Calculated properties

CaAs₂O₆ (P6₃/mcm, #193) by r2SCAN's bands and phonons, by Fröhlich's formula -> Fröhlich coupling α of the more strongly coupled carrier, with r2SCAN's phonons 5.6